## YBO<sub>3</sub> (R-3c)
SevenNet-l3i5 (machine-learned potential) results
remark: without LO-TO splitting
highest phonon wavenumber at q = 0 (without LO–TO splitting): 1191 cm-1

## CoZrO<sub>3</sub> (R-3)
MACE-MPA-0 (machine-learned potential) results
remark: without LO-TO splitting
highest phonon wavenumber at q = 0 (without LO–TO splitting): 619 cm-1

## KCuH<sub>3</sub> (P6<sub>3</sub>/mmc)
HSE06 hybrid DFT results
remark: without LO-TO splitting
highest phonon wavenumber at q = 0 (without LO–TO splitting): 1364 cm-1

## NaBeBi (P4/nmm)
SevenNet-0 (machine-learned potential) results
remark: without LO-TO splitting
highest phonon wavenumber at q = 0 (without LO–TO splitting): 343 cm-1

## WPd8 (I4/mmm)
MACE-MPA-0 (machine-learned potential) results
remark: without LO-TO splitting
highest phonon wavenumber at q = 0 (without LO–TO splitting): 199 cm-1

## La6C2InSb (Fm-3m)
HSE06 hybrid DFT results
remark: without LO-TO splitting
highest phonon wavenumber at q = 0 (without LO–TO splitting): 385 cm-1

## TiNbPd<sub>8</sub> (P4/m)
MACE-MPA-0 (machine-learned potential) results
remark: without LO-TO splitting
highest phonon wavenumber at q = 0 (without LO–TO splitting): 188 cm-1

## NiPtCu<sub>3</sub> (Imm2)
EAM (force field) results
remark: without LO-TO splitting
highest phonon wavenumber at q = 0 (without LO–TO splitting): 276 cm-1

## BaRhIrSn<sub>2</sub> (I-4m2)
PET-OMAD-S (machine-learned potential) results
remark: without LO-TO splitting
highest phonon wavenumber at q = 0 (without LO–TO splitting): 213 cm-1

## NaCaTlGe (F-43m)
PET-OMat-S (machine-learned potential) results
remark: without LO-TO splitting
highest phonon wavenumber at q = 0 (without LO–TO splitting): 166 cm-1

## Nb<sub>6</sub>Cr<sub>5</sub>Ni (Immm)
DFT (PBEsol) results
remark: without LO-TO splitting
highest phonon wavenumber at q = 0 (without LO–TO splitting): 282 cm-1

## Au<sub>2</sub>HgSiSe<sub>4</sub> (I-42m)
WC results
remark: without LO-TO splitting
highest phonon wavenumber at q = 0 (without LO–TO splitting): 382 cm-1